hexagonal GdGa2 (11-20) surface (P6/mmm), 6.3 Å film / HSE06 hybrid DFT / electron work function 4.3 eV
trigonal InGa3Al4N8 (P3m1), germanium substituting for aluminum (site 4 of 4), 1 in 12 / r2SCAN meta-GGA / unit-cell parameter a 3.180 angstrom / unit-cell parameter c 20.93 angstrom / average of the 4 shortest interatomic distances from the doping site 1.903 angstrom / change in average atomic volume 0.551 %
orthorhombic NbWRuCo5 (Pmm2), neutral tungsten-on-niobium antisite, 32-atom cell / r2SCAN meta-GGA / average outward breathing displacement of the defect's nearest neighbours -0.028 angstrom / maximum host-atom displacement 0.032 angstrom
monoclinic Y3Ag3Al8 (C2/m) / DFT (PBEsol) / DOS near EF (about ±0.4 eV) 0.349 states/eV per atom
tetragonal Cs4CaF5 (I4/m) / HSE06 hybrid DFT (remark: doubtful: it includes the strain energy of another functional's geometry) / E_f -2.8 eV atom⁻¹
L12 Ni3Ge, manganese substituting for germanium, 1 in 8 / DFT (PBEsol) / DOS near EF (about ±0.4 eV) 0.822 states/eV per atom / spin polarization near the Fermi level 4.33 % / total magnetization of the cell 5.216 μB / largest single-site spin moment (m_max) 3.121 μB
HfO2 (Pmn21) / HSE06 hybrid DFT / calculated band-gap energy 5.4 eV; vs experiment: HfO2 (phase not stated): band gap 5.5 eV
cubic MnCu2Ga (110) surface (Fm-3m), 4.1 Å film / PBEsol+SOC / DOS near EF (about ±0.2 eV) 0.553 states/eV per atom / largest single-site spin moment (m_max) 3.852 μB / maximum absolute site-resolved orbital moment m_orb 0.013 μB
tetragonal MgScNi (110) surface (P4/mmm), 4.5 Å film / r2SCAN meta-GGA / surface energy per unit area 1.2 J/m²
orthorhombic BaHgSnS4 (Ama2), neutral native mercury interstitial, 28-atom cell / r2SCAN meta-GGA (remark: doubtful: the cells may differ in a second way, such as a distortion that only some of them made, so their differences needn't come from the stated change) / maximum host-atom displacement 0.646 angstrom
trigonal La3FeAl2O9 (P-3m1), neutral missing lanthanum atom (site 2 of 2), 45-atom cell, from the pure elements / HSE06 hybrid DFT (remark: doubtful: it includes the strain energy of another functional's geometry) / formation enthalpy 12.6 eV
orthorhombic SrPdNiGa5 (100) surface (Imm2), 10.0 Å film / DFT (PBEsol) / surface energy per unit area 1.1 J/m²